DFT results

Zr2N2S in I4/mmm
functional: DFT-HSE06
computed minimum vertical band gap: 2.100 eV

Al2O3 in Cmc21, +3% biaxial strain in the (001) plane, other dimensions held
functional: DD-r2SCANH
computed minimum vertical band gap: 8.073 eV
lab value: unstrained Al2O3 (α, R-3c): band gap 8.8 eV (direct)

niningerite (MgS)
functional: DFT (LDA)
computed band-gap energy: 2.58 eV

CuHfTa₂ in P4/mmm, No. 123
functional: DFT-HSE06
volume per atom: 17.6 Å3/atom

Cu₂RhTi in P4/nmm, No. 129
functional: optPBE-vdW
electronic density of states near the Fermi level (within about 0.2 eV): 0.670 states/eV per atom

Ca₂SiTe₄ in I-42m, No. 121
functional: revM11
computed minimum vertical band gap: 6.792 eV

MoSi2-type Au2Al in I4/mmm, +3% biaxial strain in the (110) plane
functional: r2SCAN+SOC
volume per atom: 16.6 Å3/atom

O₇Sc₂Sr₃ in I4/mmm, No. 139, lattice parameters set to Ba₃Sc₂O₇ values
functional: optPBE-vdW
electronic density of states near the Fermi level (within about 0.4 eV): 1.015 states/eV per atom

Pb2HgSnSe4 in P2/m
functional: mBEEF
computed band-gap energy: 0.00 eV

Sn2SiGe in Imm2
functional: DFT-PBEsol
shear modulus (VRH average): 33.44 GPa
isotropic Young's modulus in the Voigt–Reuss–Hill (VRH) scheme: 83.73 GPa
ω_max(Γ) of the simulation cell: 356.4 cm-1
mixing enthalpy with respect to P-6m2 SnGe and P-6m2 SnSi: 3.299 meV per atom
Poisson's ratio (Voigt–Reuss–Hill average): 0.252
estimated Vickers hardness (empirical correlation): 5.049 GPa

C₂Mo₂V in R-3m, No. 166
functional: DFT-PBEsol
electronic density of states near the Fermi level (within about 0.2 eV): 0.543 states/eV per atom
shear modulus (VRH average): 139.7 GPa
isotropic Young's modulus in the Voigt–Reuss–Hill (VRH) scheme: 362.7 GPa
elastic stiffness constant C11: 535.4 GPa
elastic stiffness constant C12: 151.2 GPa
elastic stiffness constant C13: 211.9 GPa

Hg₃Mg₂Se₃SnTe₃ in Cm, No. 8, lattice parameters set to Mg₂ZnHg₃Se₃Te₃ values
functional: DFT-r2SCAN
softest optical mode frequency at q = 0 (negative if unstable): 17.11 cm-1